Computed values

We ran GW (G0W0@PBEsol) on PdS2O5 [C2/c] (+2.4% biaxial strain in the (010) plane) and found that its theoretical E_gap is 2.59 eV.

When O3-NaCoO₂ [R-3m] is calculated with HSE03, the theoretical E_gap is 3.73 eV.

When ordered Cd₀.₂Zn₀.₈Se₀.₆Te₀.₄ [Cm] is calculated with vdW-DF-cx, the theoretical E_gap is 0.61 eV.

When V2MnPd9 [P4/mmm] (on the lattice of Nb2MnPd9) is calculated with HSE06, the theoretical E_gap is 0.00 eV.

We ran HSE06+D3 on C₁₈H₈N₄O₂ [C2/m] (pressure: 4 GPa) and found that its theoretical E_gap is 2.53 eV.

We ran vdW-DF-cx on KScRu2O6 [P4/mmm] (at 6 GPa) and found that its theoretical E_gap is 0.00 eV.

We ran HSE06 on TaSi2 [Cmcm] and found that its theoretical E_gap is 0.00 eV. When TaSi2 (P6222) is measured, the band gap is 0 eV (a metal, no gap).

When Ge₃S₂Te₄ [P3m1] (biaxially strained by -0.5% in the (0001) plane) is calculated with rev-vdW-DF2, the theoretical E_gap is 0.00 eV.